When triclinic Be4SiGe3P2Sb2As4 [P1, no. 1] is calculated with r²SCAN, the density is 4.537 g/cm³, the mean distance to the nearest neighbour is 2.272 Å, the lattice constant a is 6.655 Å, the lattice constant b is 6.677 Å, the lattice constant c is 7.728 Å and the mean distance from Ge to its 4 nearest neighbours is 2.467 Å.
We ran GGA-PBEsol on monoclinic La2Pd6SnGe [C2/m, no. 12] and found that its density is 9.124 g/cm³, its mean distance to the nearest neighbour is 2.594 Å, its lattice constant a is 11.73 Å, its lattice constant b is 5.486 Å, its lattice constant c is 8.536 Å and its β of the conventional cell is 132.8 °.
We ran r2SCAN+D3(BJ) on monoclinic Ag2Au2AsP3O8 [Pm, no. 6] and found that its density is 6.218 g/cm³, its mean distance to the nearest neighbour is 1.731 Å, its lattice constant a is 5.334 Å, its lattice constant b is 2.772 Å, its lattice constant c is 16.49 Å and its β of the conventional cell is 97.34 °.
We ran r²SCAN on cubic LaRh4Hg [F-43m, no. 216] (remark: doubtful) and found that its density is 11.62 g/cm³.
When monoclinic CuI2Cl [P21/m, no. 11] is calculated with r²SCAN, the density is 4.777 g/cm³, the mean distance to the nearest neighbour is 2.432 Å, the lattice constant a is 4.032 Å, the lattice constant b is 12.16 Å, the lattice constant c is 5.132 Å and the β of the conventional cell is 102.8 °.
We ran r²SCAN on tetragonal Co2NbGe2 [I4/mmm, no. 139] and found that its density is 8.637 g/cm³, its mean distance to the nearest neighbour is 2.387 Å and its mean distance from Nb to its 16 nearest neighbours is 2.996 Å.
We ran rev-vdW-DF2 on trigonal Sn2TiTe6 [P-31m, no. 162] and found that its density is 6.375 g/cm³, its mean distance to the nearest neighbour is 2.845 Å, its lattice constant a is 7.358 Å and its mean distance from Te to its 3 nearest neighbours is 2.956 Å.
When orthorhombic La2Mn4RhB4 [Fmmm, no. 69] is calculated with r²SCAN, the density is 7.209 g/cm³, the mean distance to the nearest neighbour is 2.254 Å, the lattice constant a is 5.283 Å, the lattice constant b is 10.01 Å, the lattice constant c is 11.21 Å and the mean distance from Mn to its 4 nearest neighbours is 2.099 Å.
When monoclinic WSe3O12 [C2, no. 5] is calculated with r²SCAN, the density is 6.556 g/cm³, the mean distance to the nearest neighbour is 1.804 Å, the lattice constant a is 9.650 Å, the lattice constant b is 7.947 Å, the lattice constant c is 4.592 Å and the β of the conventional cell is 118.2 °.
When cubic Ti4Co16Cu3Ni [P-43m, no. 215] is calculated with GGA-PBEsol, the density is 8.359 g/cm³, the mean distance to the nearest neighbour is 2.421 Å, the lattice constant a is 6.502 Å, the mean distance from Cu to its 16 nearest neighbours is 2.730 Å and the mean distance from Ni to its 16 nearest neighbours is 2.710 Å.
We ran r²SCAN on monoclinic Nb6W [C2/m, no. 12] and found that its density is 9.974 g/cm³, its mean distance to the nearest neighbour is 2.807 Å, its lattice constant a is 10.38 Å, its lattice constant b is 3.272 Å, its lattice constant c is 7.345 Å and its β of the conventional cell is 98.22 °.
When LuLi5 [C2/m] is calculated with r²SCAN, the density is 2.639 g/cm³, the mean distance to the nearest neighbour is 2.973 Å, the lattice constant a is 11.48 Å, the lattice constant b is 3.287 Å, the lattice constant c is 7.366 Å and the β of the conventional cell is 108.3 °.
When La6Li6BiSb7 [R3] is calculated with GGA-PBEsol, the density is 6.603 g/cm³, the mean distance to the nearest neighbour is 2.823 Å, the lattice constant a is 14.03 Å, the lattice constant c is 8.572 Å, the mean distance from Bi to its 3 nearest neighbours is 2.774 Å and the mean distance from Sb to its 3 nearest neighbours is 2.743 Å.
When orthorhombic Hf3Cr2FeAu3Si6 [F222, no. 22] is calculated with r²SCAN, the density is 10.13 g/cm³, the mean distance to the nearest neighbour is 2.466 Å, the lattice constant a is 5.500 Å, the lattice constant b is 10.48 Å, the lattice constant c is 16.55 Å and the mean distance from Fe to its 8 nearest neighbours is 2.569 Å.
We ran r²SCAN on orthorhombic Cu4In4Se5S3 [Imm2, no. 44] and found that its density is 5.372 g/cm³, its mean distance to the nearest neighbour is 2.390 Å, its lattice constant a is 8.081 Å, its lattice constant b is 8.112 Å, its lattice constant c is 11.36 Å and its mean distance from S to its 4 nearest neighbours is 2.408 Å.
When monoclinic Ag3La2GaO6 [C2/m, no. 12] is calculated with HSE, the density is 6.375 g/cm³, the mean distance to the nearest neighbour is 2.107 Å, the lattice constant a is 6.106 Å, the lattice constant b is 10.63 Å, the lattice constant c is 6.487 Å and the β of the conventional cell is 108.3 °.
When Pt2PdSe6 [P-31m] is calculated with r2SCAN+D3(BJ), the density is 8.805 g/cm³, the mean distance to the nearest neighbour is 2.513 Å, the lattice constant a is 6.487 Å, the lattice constant c is 5.022 Å and the mean distance from Se to its 3 nearest neighbours is 2.517 Å.
When orthorhombic K2TeI2Br2 [Fmmm, no. 69] is calculated with HSE, the density is 3.583 g/cm³, the mean distance to the nearest neighbour is 3.015 Å, the lattice constant a is 8.964 Å, the lattice constant b is 10.49 Å, the lattice constant c is 12.21 Å and the mean distance from I to its nearest neighbour is 2.952 Å.
When orthorhombic CdHfTiO5 [Cmc21, no. 36] is calculated with r²SCAN, the density is 6.492 g/cm³, the mean distance to the nearest neighbour is 1.976 Å, the lattice constant a is 3.845 Å, the lattice constant b is 10.38 Å, the lattice constant c is 10.73 Å and the mean distance from Cd to its 6 nearest neighbours is 2.307 Å.
When monoclinic InGaAl4P2Sb4 [Cm, no. 8] is calculated with HSE, the density is 4.330 g/cm³, the mean distance to the nearest neighbour is 2.487 Å, the lattice constant a is 7.342 Å, the lattice constant b is 12.68 Å, the lattice constant c is 7.342 Å and the β of the conventional cell is 109.2 °.
We ran r²SCAN on monoclinic In5GaAl2N2P6 [Cm, no. 8] and found that its density is 4.503 g/cm³, its mean distance to the nearest neighbour is 2.292 Å, its lattice constant a is 25.63 Å, its lattice constant b is 3.894 Å, its lattice constant c is 6.765 Å and its β of the conventional cell is 95.12 °.
When monoclinic Sb8Se5STe6 [Cm, no. 8] is calculated with rev-vdW-DF2, the density is 6.098 g/cm³, the mean distance to the nearest neighbour is 2.909 Å, the lattice constant a is 39.12 Å, the lattice constant b is 4.175 Å, the lattice constant c is 7.237 Å and the β of the conventional cell is 93.49 °.
We ran HSE on monoclinic Ca4BiSb3O14 [C2/m, no. 12] and found that its density is 5.527 g/cm³, its mean distance to the nearest neighbour is 2.048 Å, its lattice constant a is 10.55 Å, its lattice constant b is 10.33 Å, its lattice constant c is 7.396 Å and its β of the conventional cell is 134.4 °.
We ran r2SCAN+D3(BJ) on monoclinic Pd6TeSe7 [Cm, no. 8] and found that its density is 7.902 g/cm³, its mean distance to the nearest neighbour is 2.489 Å, its lattice constant a is 22.46 Å, its lattice constant b is 3.777 Å, its lattice constant c is 6.566 Å and its β of the conventional cell is 95.46 °.